Computed values

tetragonal Ti<sub>5</sub>CrIn<sub>2</sub> (I4/mcm, #140) / r2SCAN meta-GGA / highest magnetic moment on any atom: 2.23 μB / magnetization: 0.12 T / magnitude of the spin polarization at the Fermi level: 10 % / energy gain of the FM state over the most stable alternative spin configuration: -5 meV per magnetic atom
monoclinic NiZr<sub>2</sub>O<sub>5</sub> (P2<sub>1</sub>/c, #14) / r²SCAN+U / cell volume per atom: 11.1 Å3/atom
Mg2Fe2SnRu2O12 (C2/m) / r2SCAN meta-GGA / crystallographic density D<sub>x</sub>: 5.45 g/cm^3 / decomposition energy (negative if stable): 175 meV atom⁻¹ / cohesive energy (E<sub>coh</sub>): 4.91 eV/atom
tetragonal Ni<sub>4</sub>Pd<sub>5</sub> (I4/mmm, #139) / r2SCAN meta-GGA / crystallographic density D<sub>x</sub>: 10.74 g/cm^3 / decomposition energy (negative if stable): 50 meV atom⁻¹ / cohesive energy (E<sub>coh</sub>): 4.31 eV/atom / electronic DOS g(E<sub>F</sub>): 1.21 per eV per atom
tetragonal Rb<sub>3</sub>S<sub>2</sub>F (P4/mmm, #123) / HSE06 hybrid DFT / theoretical band gap: 2.37 eV
tetragonal Nb<sub>3</sub>V<sub>2</sub>Mn<sub>7</sub> (P4/mmm, #123) / r²SCAN+DMFT at 600 K with a fixed double counting, paramagnetic / charge gap of the paramagnetic DMFT solution: 0.0 eV / max. local √⟨m_z²⟩ (DMFT): 2.80 μB / largest PM-state long-lived site magnetic moment along one axis calculated with DMFT: 2.11 μB
tetragonal trinickel phosphide (P4<sub>2</sub>/n, #86) / r²SCAN+rVV10 / theoretical band gap: 0.00 eV [lab value: Ni3P (I-4): band gap = 0 eV (a metal, no gap)]
orthorhombic Ba<sub>6</sub>Si (Pbcm, #57) / r2SCAN meta-GGA / crystallographic density D<sub>x</sub>: 3.60 g/cm^3 / cohesive energy (E<sub>coh</sub>): 2.58 eV/atom / electronic DOS g(E<sub>F</sub>): 0.83 per eV per atom
rhombohedral Fe<sub>5</sub>AlMo<sub>2</sub>O<sub>12</sub> (R3, #146) / r²SCAN+U / E<sub>form</sub>: -1.95 eV/atom
BaBiCuF7 (P2/c) / r2SCAN meta-GGA / magnetic moment: 0.00 μ_B/atom
InRbGeCl6 (#2) / r2SCAN meta-GGA / cell volume per atom: 31.4 Å3/atom
rhombohedral SmAgUO<sub>5</sub> (R3m, #160) / r2SCAN meta-GGA / E<sub>form</sub>: -2.84 eV/atom
monoclinic CuRuO<sub>4</sub> (P2<sub>1</sub>/c, #14) / r²SCAN+rVV10 / cell volume per atom: 10.0 Å3/atom
trigonal SnAsS (P-3m1, #164), orbitals: As S Sn / r²SCAN+rVV10 / IP of the freestanding monolayer: 5.48 eV / vacuum potential step across an isolated monolayer: 0.00 eV / theoretical ΔE<sub>g</sub> (free-standing 1L − bulk): 0.00 eV / net sheet magnetisation of a free-standing layer: 0 μB per nm² / E<sub>exfol</sub>: 18.2 meV/Å^2
α-PbO2-type manganese(II) fluoride / r²SCAN+U / bulk modulus K: 81 GPa [lab value: MnF2 (rutile, P42/mnm): bulk modulus = 85 GPa (298 K, pressure derivative fixed at 4.2, high-pressure X-ray diffraction)]
In2BiSb (Cmmm) / r²SCAN+rVV10 / magnetic moment: 0.00 μ_B/atom